{"compound": "SiGe", "space_group": "P-6m2", "method": "HSE06", "remark": "doubtful: it includes the strain energy of another functional's geometry", "energy relative to zinc blende [meV/atom]": 8.89}
{"compound": "GaSb", "space_group": "P42/mnm", "method": "HSE06", "remark": "doubtful: it includes the strain energy of another functional's geometry", "energy relative to zinc blende [meV/atom]": 77.97}
{"compound": "BeSe (beryllium selenide)", "space_group": "P3̄m1", "method": "HSE06+D3(BJ)", "remark": "doubtful: it includes the strain energy of another functional's geometry", "energy relative to zinc blende [meV/atom]": 123.5}